Calculated properties

Bi3HfNbO9 (bismuth hafnium niobium oxide) in P2_1, monoclinic by r2SCAN shifted to the HSE06 gap -> long-wavelength refractive index 2.29, ε∞ 5.23, refractive index n (λ = 589 nm) 2.36, birefringence Δn at long wavelengths 0.043, birefringence at 589 nm 0.050, Abbe value 24